Calculations on an O atom (bonded to 1 Ga and 3 Zn; 3.45 Å from the defect) at interstitial H (charge +1; as a hydroxyl; nearest metals In at 2.5 Å, Zn at 2.5 Å, Zn at 2.7 Å, Zn at 2.7 Å and In at 2.7 Å) in melt-quenched amorphous InGaZnO<sub>4</sub> (quench rate 270 K/ps) with DFT (r2SCAN) (remark: not checked against measurements; a learned potential made the glass; without the cell's charged background, about 0.2 eV higher per unit of positive charge; with the core hole its sign may differ) yield an initial-state O 1s binding-energy shift (relative to its element's mean in the defect-free film) of 0.75 eV and an initial-state O 1s binding-energy shift (relative to the same atom without the defect) of 0.47 eV.
With B2GP-PLYP-D3(BJ)//ωB97X-D3(BJ), we obtain for the gas-phase dissociative ionization e⁻ + Cu(acac)(PH3) → Cu(PH3)⁺ + acac + 2 e⁻ (acac: acetylacetonato) (remark: not checked against measurements) a thermochemical threshold energy at 0 K of 10.32 eV.
Calculations on the reaction SiH2(g) + CH3* → CH2(SiH3)* (insertion in a surface bond) at a surface C atom at a step's edge on stepped (0001) surface of 4H-SiC (bilayer step height), all other surface sites capped by H (with an H-terminated C neighbour, 2.62 nm² supercell) with transition-state theory on HSE06-D3(BJ)//r²SCAN+rVV10 (remark: not checked against measurements) yield a log10 of the rate constant of crossing the barrier in s⁻¹ (from the adsorbed state, 1100 °C) of 7.9, a log10 of the rate constant of crossing the barrier in s⁻¹ (from the adsorbed state, 1350 °C) of 8.6 and a log10 of the rate constant of crossing the barrier in s⁻¹ (from the adsorbed state, 1600 °C) of 9.1.
With harmonic transition-state theory on optB88-vdW//rev-vdW-DF2, we obtain for the elementary step Ru(cyclo[C(CHCH<sub>3</sub>)CHCHCHCH])(ads) → Ru(ads) + cyclo[C(CHCH<sub>3</sub>)CHCHCHCH](ads) on the Ru(0001) surface (remark: the same calculation in rev-vdW-DF2 missed its lab check on barriers; the barrier may be too low, as DFT didn't follow the whole path) a log10 of the forward rate constant in s⁻¹ (200 °C) of 8.1, a log10 of the forward rate constant in s⁻¹ (300 °C) of 8.9, a log10 of the forward rate constant in s⁻¹ (400 °C) of 9.6 and a log10 of the backward rate constant in s⁻¹ (300 °C, per site at unit coverages) of 4.5.